First-principles data

We ran DFT (r2SCAN) on a Zn atom (bonded to 4 O; to 5 O without the defect; 2.41 Å from the defect) at an O vacancy (charge 0; the missing O was bonded to 2 In and 2 Zn; nearest metals In at 1.6 Å, In at 1.9 Å, Zn at 2.4 Å, Zn at 3.1 Å and Ga at 3.6 Å) in amorphous InGaZnO4 of low density (5.53 g/cm³) (remark: such values missed their lab check; a learned potential made the glass) and found that its zinc-67 quadrupolar coupling C_Q is -16.5 MHz and its quadrupole asymmetry parameter η is 0.23.